First-principles data

crystal, space group, case, theory, remark, result
monoclinic Ga₂O₃, -, "complex formed by C replacing O and Ge replacing Ga (CO–GeGa), charge 0, at a 3-fold site of O and a 4-fold site of Ga, C1 symmetry, local vibrational mode: the 2nd highest of 2", DFT (r2SCAN), may lie within the host's longitudinal optical band, fraction of the mode's kinetic energy localized on the defect's C atom 0.88; kinetic energy fraction of the mode localized on a Ga neighbor at 1.89 Å from the defect C 0.05
monoclinic ZrO₂, "P2₁/c, No. 14", "Pt replacing Zr (PtZr), total magnetic moment 1 μB for q = -3 and 0 μB for q = -4, metastable configuration at q = -3", hybrid DFT (HSE06), it has rearranged away from the named sites; one charge is never the lowest (negative U); the host also self-traps holes; such energies were too low in their lab check, vertical emission energy for radiative capture of a hole by the defect in charge state -4 2.38 eV; Franck-Condon photoionization energy for hole release from charge -3 5.05 eV